vdW-DF3-opt2 run on orthorhombic NiIn₅ (Pmma, orthorhombic) finished: electronic density of states near the Fermi level (within about 0.4 eV) = 0.429 states/eV per atom
PET-OMat-S+D3(BJ) (machine-learned potential) run on Mg2HgZn2Te5 (I-4m2) finished: cell volume per atom = 31.4 Å³/atom
HSE06 run on monoclinic ZrTi₃Si₃Ge (Pm, monoclinic), sheared by +5.4% between the [100] and [010] axes finished: electronic density of states near the Fermi level (within about 0.2 eV) = 0.255 states/eV per atom
MVS run on trigonal NiAg₂Cu₃Sn₆ (P3m1, trigonal) finished: electronic density of states near the Fermi level (within about 0.4 eV) = 0.341 states/eV per atom
HSE06 run on Lu2SSe2 (C2/m), C2/m order finished: computed bandgap energy = 2.32 eV
r2SCAN+SOC run on tetragonal ScPd₅Al₄ (P4/mmm, tetragonal) finished: electronic density of states near the Fermi level (within about 0.2 eV) = 0.398 states/eV per atom
MACE-MPA-0 (machine-learned potential) run on orthorhombic Ag₂HgSiS₄ (Pmn2₁, orthorhombic), under biaxial strain of -4.5% in the (001) plane, other dimensions fixed finished: E_strained − E_unstrained = 34.78 meV/atom, average of the two in-plane principal stresses (tension taken as positive) = -5.870 GPa
GGA-PBEsol run on orthorhombic BeHg₂SeTe₂ (Imm2, orthorhombic) finished: cell volume per atom = 27.8 Å³/atom
LDA run on tetragonal Hf₂Cu₂GeSiSb₂ (P-4m2, tetragonal) finished: ΔH_f = -0.37 eV/atom
GGA-PBEsol run on tetragonal Ni₃Fe₄ (I4/mmm, tetragonal) finished: electronic density of states near the Fermi level (within about 0.2 eV) = 1.082 states/eV per atom, DOS spin polarization near E_F = -66.02 %, max. atomic spin moment m_s = 2.595 μB
r²SCAN run on orthorhombic Sn₂CdS₃ (Cmmm, orthorhombic), chemically ordered, Amm2 finished: electronic density of states near the Fermi level (within about 0.4 eV) = 0.115 states/eV per atom, relative energy vs. I4/mmm ordering = 17.98 meV/atom
MS-B86bl run on LiNbO3-type ZnGeO3 (R3c) finished: optical absorption threshold at 10 per micron = 3.572 eV, R at 589 nm = 14.77 %, optical constant n at 589 nm = 2.248, extinction coefficient κ (λ = 589 nm) = 0.015, optical constant n at 193 nm = 2.278, extinction coefficient κ (λ = 193 nm) = 0.658
PET-OMat-S (machine-learned potential) run on Mn3Co4Ge (Cmcm) finished: G_H = 96.73 GPa, VRH-averaged elastic modulus E = 252.4 GPa, ω_max(Γ) of the simulation cell = 301.0 cm⁻¹, relative energy vs. I4/mmm ordering = 4.491 meV/atom, ν (Hill average) = 0.305, v_L (polycrystal) = 6.374 km s⁻¹
r2SCAN+D3(BJ) run on tetragonal TaNbSe (P4mm, tetragonal), same cell size and shape as TaNbS finished: mean NN distance = 2.653 Å, average of the 5 shortest interatomic distances from the Se site = 2.631 Å
PBEsol+SOC run on orthorhombic AgCuCoSn (Pmmm, orthorhombic) finished: cell volume per atom = 14.5 Å³/atom
HISS run on orthorhombic TaNb₂Cr₂N₅ (Imm2, orthorhombic) finished: computed bandgap energy = 0.00 eV
r²SCAN run on WC-type ruthenium monoboride, ε_[11-20] = +1.6%, uniaxial finished: electronic density of states near the Fermi level (within about 0.2 eV) = 0.273 states/eV per atom, mean magnitude of the group velocity on the Fermi surface = 6.807 10⁵ m/s, E_strained − E_unstrained = 3.573 meV/atom, uniaxial stress (tension positive) = 7.095 GPa
r²SCAN run on TiSi2-type RuAl₂ finished: bulk modulus = 184 GPa
GGA-PBEsol run on hexagonal Zr₂FeAl₃ (P6₃/mmc, hexagonal) (remark: not the ground state) finished: cell volume per atom = 16.2 Å³/atom
SevenNet-l3i5 (machine-learned potential) run on tetragonal Mn₃P (I-4, tetragonal), ε_[001] = -1.6%, uniaxial finished: E_strained − E_unstrained = 1.018 meV/atom, uniaxial stress (tension positive) = -1.784 GPa
vdW-DF-C09 run on tetragonal AgGaGeSe₄ (I-4, tetragonal) finished: Θ_D (elastic) = 218.4 K
LDA run on rhombohedral titanium disulfide (R-3m, rhombohedral), P = 4 GPa finished: computed bandgap energy = 0.00 eV; vs observed: TiS2 (C6, P-3m1) at ambient pressure: optical gap = 0.7 eV (298 K, Ti1+xS2, x near 0)
SevenNet-0 (machine-learned potential) run on orthorhombic MgZnSn₂As₄ (Aem2, orthorhombic) finished: G_H = 15.52 GPa, VRH-averaged elastic modulus E = 41.90 GPa, ω_max(Γ) of the simulation cell = 271.3 cm⁻¹, relative energy vs. I-4 ordering = 20.67 meV/atom, ν (Hill average) = 0.350, v_L (polycrystal) = 3.780 km s⁻¹
vdW-DF2 run on trigonal Ge₃SSe₅ (P31m, trigonal) finished: ΔH_f = -0.04 eV/atom
r²SCAN run on tetragonal Sc₃O₄At (P4/mmm, tetragonal) finished: computed bandgap energy = 1.49 eV
WC run on tetragonal Ru₂NiRhAl₂ (P4mm, tetragonal), P = 5 GPa finished: electronic density of states near the Fermi level (within about 0.4 eV) = 0.866 states/eV per atom
MACE-MPA-0 (machine-learned potential) run on rhombohedral Pb₃Mg₂Se₅ (R-3m, rhombohedral), (11-20) in-plane biaxial strain of +2% finished: cell volume per atom = 26.9 Å³/atom
PET-OMAD-S (machine-learned potential) run on monoclinic Pb₃ZrTiSnO₉ (Cm, monoclinic) finished: cell volume per atom = 13.5 Å³/atom
GGA-PBEsol run on CoS (P63/mmc) finished: cell volume per atom = 14.3 Å³/atom
PBEsol+SOC run on Mn3Sn (Pm-3n) (remark: not the ground state) finished: magnetic moment = 2.60 μB/atom
PET-OMat-S (machine-learned potential) run on trigonal Ni₄Cu₅Sn₃ (P3m1, trigonal), (11-20) in-plane biaxial strain of -0.5% finished: cell volume per atom = 13.6 Å³/atom
r²SCAN run on orthorhombic LaTlS₂ (Imma, orthorhombic) finished: D_calc = 5.965 g cm⁻³, mean NN distance = 2.956 Å, lattice parameter a = 8.491 Å, b-axis length = 12.29 Å, cell length c = 8.697 Å